First-principles data

formula	case	theory	remark	segregation energy from a substitutional site in bulk TiSi2 (negative if bound) [eV]
C54 TiSi2(001)/bcc Ta(110) coincidence interface with P at a substitutional Si site	substituting on the most open Si site, one solute atom per 1.18 nm², matched at 6:15 surface cells, rotated by 10.7°, Ta strained by 1.6% and 0.2%, with a the shortest axis and c the longest	DFT (r2SCAN)	not checked against measurements; an idealized interface, with no sites tried inside the Ta	-0.32